DFT results

crystal	space group	method	formation energy [eV/atom]
Y₂Au₂Pb	P4₂/mnm, #136	r²SCAN	-0.9
Cs₃RbOCl₂	Immm, #71	r2SCAN+rVV10	-1.8